| Crystal | Space group | System | Theory | Remark | Ideal strength to Young's modulus ratio |
|---|---|---|---|---|---|
| trigonal SiO2 | P3121 | α-quartz structure, in tension along [10-10], other stresses relaxed | r2SCAN | this method missed its lab check; another distortion may set in much earlier | 0.900 |